crystal	space group	system	method	result
Nb3TaRu4	P4/mmm	-	MACE-MPA-0 (machine-learned potential)	formation energy -0.2 eV per atom
CaRh2O6	P-31m	on the lattice of SrRh2O6	PBEsol	density of states within about 0.2 eV of the Fermi level 0.821 states/eV per atom; spin polarisation near the Fermi level 38.64 %; largest spin moment on one atom 0.465 μB
NbRu4Al3	I4/mmm	-	PET-MAD-S 1.6 (machine-learned potential)	shear modulus (Hill average) 109.1 GPa; Young's modulus (Hill average) 277.2 GPa; highest zone-centre vibration of the computed cell 356.2 cm⁻¹; energy relative to the P4/mmm order 25.75 meV/atom; Poisson's ratio (Hill average) 0.270; longitudinal speed of sound in a polycrystal 6.348 km/s
AgCu4PtSn2	Pmm2	-	PET-OMat-S (machine-learned potential)	bulk modulus 109 GPa
LaMnSbO6	P312	at 3 GPa	HISS	magnetic moment 0.3 μB per atom
Hf3Te2	I4/mmm	+2.25% uniaxial strain along [100], other dimensions held	HSE06+D3(BJ)	density of states within about 0.2 eV of the Fermi level 0.310 states/eV per atom
Mn4Fe2PtNi3	P4mm	-	PBEsol	density of states within about 0.2 eV of the Fermi level 1.116 states/eV per atom; spin polarisation near the Fermi level 46.75 %; largest spin moment on one atom 3.098 μB
Hf2RuGe2	P4/mbm	-	r²SCAN	formation energy -0.7 eV per atom
Ta2Cr3C2N3	P3m1	-	r²SCAN	density of states within about 0.2 eV of the Fermi level 0.240 states/eV per atom
GePtS3Se	Pm	-	SCAN+rVV10	volume 20 Å³ per atom
Pb4SSe2Te	C2/m	(001) in-plane biaxial strain of -1.5%	PBEsol	volume 28 Å³ per atom
sodium disulfide	Cmce	sheared by +2.25% between the [100] and [010] axes	HSE06	computed band gap 2.9 eV